crystal, system, functional, remark, separation between the Y under attack and the departing O [Å], distance between the attacked Y and the O of the molecule [Å], distance of the transferred hydrogen atom from the molecule's oxygen atom [Å], distance of the transferred hydrogen atom from the leaving oxygen atom [Å]
vitreous Y2Si2O7, "reaction Y-O + H2O → Y-OH + H-O of one molecule with one Y-O bond, at one 2.19 Å bond picked as typical, with the attacked Y bonded to 7 O, and the leaving O to 1 Si and 2 Y at angles of 108° and 141° to the bond, in the product", r2SCAN+rVV10, a learned potential made the glass; other bonds change too; the attacked bond doesn't fully break, 2.38, 2.43, 2.21, 0.98